Computed values

crystal  system  theory  remark  equilibrium trap charge state with EF at Ev of a-InGaZnO4 [e]  stable charge state at the CBM of amorphous InGaZnO4 [e]
N on O's site near the interface of amorphous SiO2 on amorphous InGaZnO4  5.5 Å into the amorphous SiO2 from interface 1, at a site bonded to 2 Si  TASK  one site in one model; shallow levels aren't counted; includes a wider rearrangement of the stack; a charge that is stable in HSE06 wasn't tried in r2SCAN  3  -1